When a neutral I vacancy (next to 2 Ga and 1 Y) in YGaI4 [C2/m] (36-atom cell) is calculated with RS-DDH (remark: doubtful), the total magnetization of the cell is 1 μB.

We ran DFT-r2SCAN on Mo substituting for P in CuPN2 [I-42d] (25% Mo) and found that its total magnetization of the cell is 1 μB.